DFT results

According to HSE06 ΔSCF on r²SCAN geometries, the zirconium self-interstitial (Zrᵢ) in m-ZrO₂ (charge +4, atom: Zr with 7 O at 1.98 to 2.47 Å and 1 Zr at 2.69 Å, part of the defect) (remark: such values missed their lab check, which had only other elements) has a Zr 3d BE shift vs. pristine crystal of 0.45 eV.